First-principles data

1. W adatom on the mixed Si–W termination of C11b WSi₂(110), ideal cut: RPBE + transition-state theory with r²SCAN vibrations (remark: the same calculation in r2SCAN missed its lab check on pure metals' adatoms; its lowest form is W on Si's site plus Si adatom; this ideal face wouldn't be stable in equilibrium; may not be converged with the cell's size) log10 of the mass-transfer surface diffusivity δs·Ds in cm^3/s across [1̄10] at 100 °C, stoichiometric composition -58.9, log10 of the mass-transfer surface diffusivity δs·Ds in cm^3/s across [1̄10] at 300 °C, stoichiometric composition -41.7, log10 of the mass-transfer surface diffusivity δs·Ds in cm^3/s across [1̄10] at 400 °C, stoichiometric composition -36.9